Simulation summary

Within LAK on r2SCAN geometries, an O atom (bonded to 1 In, 1 Ga and 1 Zn; 3.86 Å from the defect) at an O vacancy (charge +2; the missing O was bonded to 2 In and 1 Ga; nearest metals In at 2.2 Å, Ga at 2.5 Å, Zn at 3.2 Å, Zn at 3.3 Å and In at 3.3 Å) in a-In–Ga–Zn–O with cation ratio In:Ga:Zn = 5:1:6 (remark: such values missed their lab check; a learned potential made the glass; includes a lasting rearrangement of the glass) is found to have a quadrupole coupling C_Q of ¹⁷O of -4.72 MHz.
Within LAK on r2SCAN geometries, an O atom (bonded to 1 In and 3 Zn at 1.93 to 2.22 Å) in underdense amorphous InGaZnO4 of density 5.53 g/cm³ (pristine, quenched model 7) (remark: such values missed their lab check; a learned potential made the glass) is found to have a quadrupole coupling C_Q of ¹⁷O of 1.52 MHz.
An O atom (bonded to 1 In and 3 Zn; 3.34 Å from the defect) at interstitial H (charge +1; as a hydroxyl; nearest metals In at 2.6 Å, In at 2.7 Å, In at 2.8 Å, Ga at 2.8 Å and In at 2.9 Å) in a-In–Ga–Zn–O with cation ratio In:Ga:Zn = 3:1:2 was studied in DFT-r2SCAN (remark: such values missed their lab check; a learned potential made the glass; the sign means little, as η is near 1), where its quadrupole coupling C_Q of ¹⁷O equals 1.95 MHz and its field-gradient asymmetry η equals 0.93.
Within LAK on r2SCAN geometries, an O atom (bonded to 1 In, 2 Ga and 1 Zn at 1.86 to 2.33 Å) in a-In–Ga–Zn–O with cation ratio In:Ga:Zn = 1:4:1 (pristine, quenched model 1) (remark: such values missed their lab check; a learned potential made the glass) is found to have a quadrupole coupling C_Q of ¹⁷O of -3.24 MHz.
An O atom (bonded to 4 Ga at 1.89 to 2.11 Å) in amorphous Ga-Zn oxide (Ga:Zn = 5:1) (defect-free, quenched sample 2) was studied in LAK on r2SCAN geometries (remark: such values missed their lab check; a learned potential made the glass), where its quadrupole coupling C_Q of ¹⁷O equals 2.67 MHz.
Within DFT-r2SCAN, an O atom (bonded to 3 In and 1 Ga; 2.88 Å from the defect) at an O vacancy holding two H (charge 0; as two H on metals; the missing O was bonded to 2 In and 2 Ga; nearest metals Ga at 2.1 Å, In at 2.1 Å, Ga at 2.2 Å, In at 2.5 Å and Ga at 3.3 Å) in amorphous In-Ga oxide (In:Ga = 3:1) (remark: such values missed their lab check; a learned potential made the glass) is found to have a quadrupole coupling C_Q of ¹⁷O of 3.51 MHz and a field-gradient asymmetry η of 0.63.
An O atom (bonded to 4 In; 2.67 Å from the defect) at an O vacancy (charge 0; the missing O was bonded to 3 In; nearest metals In at 1.7 Å, In at 1.8 Å, In at 2.8 Å, In at 3.3 Å and In at 3.7 Å) in amorphous indium-zinc oxide (2:1 In:Zn) was studied in DFT-r2SCAN (remark: such values missed their lab check; a learned potential made the glass; the sign means little, as η is near 1), where its quadrupole coupling C_Q of ¹⁷O equals 1.51 MHz and its field-gradient asymmetry η equals 0.93.
Within LAK on r2SCAN geometries, an O atom (bonded to 1 In, 1 Ga and 1 Zn at 1.82 to 2.09 Å) in a-In–Ga–Zn–O with cation ratio In:Ga:Zn = 4:2:3 (pristine, quenched model 4) (remark: such values missed their lab check; a learned potential made the glass) is found to have a quadrupole coupling C_Q of ¹⁷O of 5.15 MHz.
An O atom (bonded to 1 In and 3 Zn; 2.84 Å from the defect) at an O vacancy holding one H (charge -1; as H on metal; the missing O was bonded to 1 In and 3 Zn; nearest metals Ga at 1.5 Å, In at 1.8 Å, Zn at 2.5 Å, Zn at 2.6 Å and Zn at 3.3 Å) in a-In–Ga–Zn–O with cation ratio In:Ga:Zn = 1:1:4 was studied in HSE06 on r2SCAN geometries (remark: such values missed their lab check; a learned potential made the glass; metals trap two of the electrons, and in HSE06 such forms are almost never as stable as charge +1), where its quadrupole coupling C_Q of ¹⁷O equals -1.78 MHz.
An O atom (bonded to 1 Ga and 2 Zn; 3.69 Å from the defect) at interstitial H (charge +1; as a hydroxyl; nearest metals Zn at 2.4 Å, In at 2.5 Å, In at 2.8 Å, In at 3.0 Å and In at 3.1 Å) in a-In–Ga–Zn–O with cation ratio In:Ga:Zn = 5:1:3 was studied in LAK on r2SCAN geometries (remark: such values missed their lab check; a learned potential made the glass), where its quadrupole coupling C_Q of ¹⁷O equals 4.56 MHz.
Within LAK on r2SCAN geometries, an O atom (bonded to 3 Ga; 2.68 Å from the defect) at an O vacancy holding one H (charge -1; as H on metal; the missing O was bonded to 3 Ga; nearest metals Ga at 1.4 Å, Ga at 1.6 Å, Ga at 2.2 Å, Ga at 3.4 Å and Zn at 3.4 Å) in amorphous gallium-zinc oxide (2:1 Ga:Zn) (remark: such values missed their lab check; a learned potential made the glass; metals trap two of the electrons, and in HSE06 such forms are almost never as stable as charge +1) is found to have a quadrupole coupling C_Q of ¹⁷O of 5.50 MHz.
An O atom (bonded to 3 Ga; 2.75 Å from the defect) at an O vacancy holding two H (charge 0; as two H on metals; the missing O was bonded to 3 Ga; nearest metals Ga at 1.8 Å, Ga at 1.8 Å, Ga at 2.5 Å, Ga at 3.1 Å and Ga at 3.5 Å) in amorphous Ga2O3 was studied in HSE06 on r2SCAN geometries (remark: such values missed their lab check; a learned potential made the glass), where its quadrupole coupling C_Q of ¹⁷O equals 6.59 MHz.
An O atom (bonded to 3 In; 3.06 Å from the defect) at an O vacancy (charge +2; the missing O was bonded to 3 In; nearest metals In at 2.5 Å, In at 2.9 Å, In at 3.2 Å, In at 3.6 Å and In at 3.8 Å) in amorphous In2O3 was studied in LAK on r2SCAN geometries (remark: such values missed their lab check; a learned potential made the glass; includes a lasting rearrangement of the glass), where its quadrupole coupling C_Q of ¹⁷O equals -4.18 MHz.
Within LAK on r2SCAN geometries, an O atom (neighbours Ga at 1.80 Å (which has 4 O), Ga at 1.81 Å (4 O); 1.99 Å from the defect) at an O vacancy (charge 0; the missing O was bonded to 2 In and 1 Ga; nearest metals In at 1.7 Å, In at 1.7 Å, Ga at 2.6 Å, Ga at 3.1 Å and Ga at 3.3 Å) in amorphous indium-gallium oxide (2:1 In:Ga) (remark: such values missed their lab check; a learned potential made the glass; it may ionize in a larger cell; the sign means little, as η is near 1) is found to have a quadrupole coupling C_Q of ¹⁷O of -4.06 MHz and a field-gradient asymmetry η of 0.89.
An O atom (bonded to 1 Ga and 2 Zn; 3.84 Å from the defect) at an O vacancy (charge +2; the missing O was bonded to 1 Ga and 2 Zn; nearest metals Zn at 1.9 Å, Ga at 2.4 Å, Zn at 2.5 Å, Ga at 2.8 Å and Zn at 3.6 Å) in amorphous In-Ga-Zn oxide (In:Ga:Zn = 1:3:6) was studied in HSE06 on r2SCAN geometries (remark: such values missed their lab check; a learned potential made the glass), where its quadrupole coupling C_Q of ¹⁷O equals 4.68 MHz.
Within LAK on r2SCAN geometries, an O atom (bonded to 1 In and 3 Zn; 3.18 Å from the defect) at interstitial H (charge +1; as a hydroxyl; nearest metals Zn at 2.2 Å, Zn at 2.3 Å, In at 2.7 Å, In at 2.8 Å and Zn at 2.9 Å) in amorphous indium-zinc oxide (1:3 In:Zn) (remark: such values missed their lab check; a learned potential made the glass) is found to have a quadrupole coupling C_Q of ¹⁷O of 1.85 MHz.
An O atom (bonded to 2 In and 1 Ga; 2.58 Å from the defect) at interstitial H (charge +1; as a hydroxyl; nearest metals Ga at 2.4 Å, Ga at 2.5 Å, In at 2.5 Å, In at 2.6 Å and Ga at 3.1 Å) in amorphous In-Ga oxide (In:Ga = 1:1) was studied in LAK on r2SCAN geometries (remark: such values missed their lab check; a learned potential made the glass), where its quadrupole coupling C_Q of ¹⁷O equals 4.62 MHz.
An O atom (bonded to 2 In, 1 Ga and 1 Zn; to 1 In, 1 Ga and 1 Zn without the defect; 3.07 Å from the defect) at interstitial H (charge -1; as a hydroxyl; nearest metals Zn at 2.6 Å, Ga at 2.6 Å, In at 2.8 Å, Ga at 2.9 Å and Zn at 3.3 Å) in a-In–Ga–Zn–O with cation ratio In:Ga:Zn = 3:2:1 was studied in HSE06 on r2SCAN geometries (remark: such values missed their lab check; a learned potential made the glass; metals trap two of the electrons, and in HSE06 such forms are almost never as stable as charge +1; includes a lasting rearrangement of the glass), where its quadrupole coupling C_Q of ¹⁷O equals 3.29 MHz.
Within DFT-r2SCAN, an O atom (bonded to 4 In; 2.94 Å from the defect) at an O vacancy holding one H (charge -1; as H on metal; the missing O was bonded to 4 In; nearest metals In at 1.7 Å, In at 1.9 Å, In at 2.2 Å, In at 3.1 Å and In at 3.7 Å) in a-In–Ga–Zn–O with cation ratio In:Ga:Zn = 10:1:1 (remark: such values missed their lab check; a learned potential made the glass; it may ionize in a larger cell; metals trap two of the electrons, and in HSE06 such forms are almost never as stable as charge +1) is found to have a quadrupole coupling C_Q of ¹⁷O of -2.81 MHz and a field-gradient asymmetry η of 0.67.
Within HSE06 on r2SCAN geometries, an O atom (bonded to 2 In and 2 Ga; to 1 In and 2 Ga without the defect; 3.84 Å from the defect) at interstitial H (charge -1; as a hydroxyl; nearest metals In at 2.5 Å, In at 2.7 Å, Zn at 2.8 Å, Zn at 2.8 Å and In at 2.9 Å) in a-In–Ga–Zn–O with cation ratio In:Ga:Zn = 2:1:1 (remark: such values missed their lab check; a learned potential made the glass; the structure isn't a minimum in HSE06; metals trap two of the electrons, and in HSE06 such forms are almost never as stable as charge +1; includes a lasting rearrangement of the glass) is found to have a quadrupole coupling C_Q of ¹⁷O of 2.64 MHz.
Within HSE06 on r2SCAN geometries, an O atom (bonded to 2 In and 2 Zn; 2.38 Å from the defect) at an O vacancy (charge 0; the missing O was bonded to 2 In and 2 Zn; nearest metals Zn at 1.6 Å, In at 1.7 Å, In at 2.4 Å, Zn at 2.4 Å and Zn at 3.7 Å) in amorphous In-Ga-Zn oxide (In:Ga:Zn = 2:1:3) (remark: such values missed their lab check; a learned potential made the glass) is found to have a quadrupole coupling C_Q of ¹⁷O of 2.59 MHz.
Within HSE06 on r2SCAN geometries, an O atom (bonded to 1 In, 1 Ga and 1 Zn; 3.91 Å from the defect) at interstitial H (charge -1; as a hydroxyl; nearest metals Zn at 2.4 Å, Zn at 2.5 Å, Zn at 2.6 Å, In at 2.8 Å and Zn at 3.1 Å) in a-In–Ga–Zn–O with cation ratio In:Ga:Zn = 1:1:2 (remark: such values missed their lab check; a learned potential made the glass; it may ionize in a larger cell; metals trap two of the electrons, and in HSE06 such forms are almost never as stable as charge +1) is found to have a quadrupole coupling C_Q of ¹⁷O of 5.79 MHz.
An O atom (bonded to 1 In, 2 Ga and 1 Zn; 2.51 Å from the defect) at an O vacancy holding one H (charge -1; as H on metal; the missing O was bonded to 1 Ga and 3 Zn; nearest metals Zn at 1.7 Å, Zn at 1.8 Å, Zn at 2.3 Å, Ga at 2.8 Å and In at 3.5 Å) in a-In–Ga–Zn–O with cation ratio In:Ga:Zn = 1:2:1 was studied in LAK on r2SCAN geometries (remark: such values missed their lab check; a learned potential made the glass; metals trap two of the electrons, and in HSE06 such forms are almost never as stable as charge +1; the sign means little, as η is near 1), where its quadrupole coupling C_Q of ¹⁷O equals 2.28 MHz.
An O atom (bonded to 2 Ga and 1 Zn; 3.39 Å from the defect) at an O vacancy holding one H (charge -1; as H on metal; the missing O was bonded to 2 Ga and 1 Zn; nearest metals Ga at 1.6 Å, Ga at 1.7 Å, Zn at 2.1 Å, Zn at 2.6 Å and Zn at 3.5 Å) in amorphous gallium-zinc oxide (1:2 Ga:Zn) was studied in DFT-r2SCAN (remark: such values missed their lab check; a learned potential made the glass; metals trap two of the electrons, and in HSE06 such forms are almost never as stable as charge +1), where its quadrupole coupling C_Q of ¹⁷O equals 5.36 MHz and its field-gradient asymmetry η equals 0.70.
Within DFT-r2SCAN, an O atom (bonded to 2 In and 1 Zn; 3.52 Å from the defect) at an O vacancy holding one H (charge -1; as H on metal; the missing O was bonded to 2 In and 1 Zn; nearest metals Ga at 1.1 Å, Zn at 1.8 Å, Zn at 2.0 Å, In at 3.3 Å and Zn at 3.4 Å) in a-In–Ga–Zn–O with cation ratio In:Ga:Zn = 3:1:1 (remark: such values missed their lab check; a learned potential made the glass; it may ionize in a larger cell; metals trap two of the electrons, and in HSE06 such forms are almost never as stable as charge +1) is found to have a quadrupole coupling C_Q of ¹⁷O of 4.41 MHz and a field-gradient asymmetry η of 0.34.
Within DFT-r2SCAN, an O atom (bonded to 3 Ga; 3.62 Å from the defect) at interstitial H (charge +1; as a hydroxyl; nearest metals Ga at 2.3 Å, Zn at 2.4 Å, Zn at 2.7 Å, Zn at 2.7 Å and Ga at 3.2 Å) in amorphous In-Ga-Zn oxide (In:Ga:Zn = 1:3:2) (remark: such values missed their lab check; a learned potential made the glass; the sign means little, as η is near 1) is found to have a quadrupole coupling C_Q of ¹⁷O of -3.48 MHz and a field-gradient asymmetry η of 0.94.
An O atom (bonded to 2 In and 2 Zn; 3.30 Å from the defect) (the lower in coupling of 2 such) at interstitial H (charge -1; as a hydroxyl; nearest metals In at 2.3 Å, In at 2.7 Å, Zn at 2.8 Å, In at 2.8 Å and Zn at 3.0 Å) in amorphous indium-zinc oxide (1:1 In:Zn) was studied in LAK on r2SCAN geometries (remark: such values missed their lab check; a learned potential made the glass; it may ionize in a larger cell; metals trap two of the electrons, and in HSE06 such forms are almost never as stable as charge +1; includes a lasting rearrangement of the glass), where its quadrupole coupling C_Q of ¹⁷O equals -1.55 MHz.